Calculated properties

[r2SCAN+rVV10] InSb₂Se (space group P-1): volume = 32.8 Å³ per atom
[DD-r2SCANH with spin-orbit coupling] scheelite-type calcium tungsten oxide: computed band gap = 6.99 eV
[r2SCAN+rVV10] LaRuGa2 (space group Pnma): density = 8.02 g/cm³, energy above competing phases = -22 meV/atom, cohesive energy = 4.89 eV/atom, states at Fermi level = 0.21 per eV per atom
[r2SCAN] LaMg₄Cu₂(3 0 1) slab (space group P4₂/mnm): work function = 3.56 eV
[r2SCAN] Zr₃Ge₂ (space group P4/mbm): bulk modulus = 131 GPa
[the study of adsorption in HSE06+D4 (starting from r2SCAN's structures)] Hf2CoGe2 (space group C2/m), (001) surface: adsorption energy of O by HSE06+D4 = -1.495 eV
[r2SCAN] ZnInAsSe (space group I2₁2₁2₁): formation energy = -0.57 eV per atom
[r2SCAN+rVV10] LiScBr₄ (space group P2/m): formation energy = -1.87 eV per atom
[HSE06] Nd3HoO6 (space group R-3) (remark: 4f moments left out): net magnetic moment = 0.00 μB per atom
[the study of a defect (r2SCAN, against HSE06's band edges)] zinc-blende cadmium telluride (space group F-43m), phosphorus interstitial defect: defect's formation energy in mid-gap, under the growth that favours it = 2.63 eV, interstitial's formation energy in mid-gap, from its element = 2.63 eV
[r2SCAN+U] RbBa₂Cr₂F₁₁ (space group I4/mmm): net magnetic moment = 0.00 μB per atom
[r2SCAN] magnesium thiogallate(0 1 1) slab (space group Imma) (remark: may be polar): surface energy = 0.99 J/m²
[r2SCAN] Sc₃MgIn(0 0 1) slab (space group Cmcm): surface energy = 1.20 J/m²
[PBEsol] BaCu₂Ga(10-17) slab (space group R-3m): work function = 2.82 eV
[r2SCAN+U] α-BFO, neutral iron vacancy: change of the net moment by a vacancy = 4 μB
[r2SCAN] Zr₃AsO(1 3 1) slab (space group Cmcm): surface energy = 1.44 J/m²
[derived from HSE06, and from the study of doping limits (r2SCAN, against HSE06's band edges)] ZrSiO4 (space group I41/amd): span between the two doping limits = 5.24 eV
[r2SCAN+rVV10] SrInBi (space group Pnma), (210) surface: surface energy = 0.51 J/m²
[HSE06] Sr₂Ti₂O₅Cl₂ (space group I4/mmm): computed band gap = 3.51 eV
[r2SCAN+rVV10] CdBeS₂(1 1 0) slab (space group I-42d): surface energy = 0.69 J/m²
[r2SCAN+rVV10] NiMo₆Te₈ (space group P1): bulk modulus = 51 GPa
[r2SCAN] MnNi₅(1 3 1) slab (space group Cmmm): adsorption energy of whole H2 in r2SCAN = -0.33 eV
[the study of a defect (r2SCAN, along one configuration coordinate)] Zn₆VO₄(PO₄)₃ (space group P1), substitutional iron impurity at the phosphorus site: width of the defect's emission band at half its height, at 300 K = 0.66 eV, defect's Huang-Rhys factor = 18.7
[HSE06] MgCrO4 (space group C2/m): computed band gap = 3.94 eV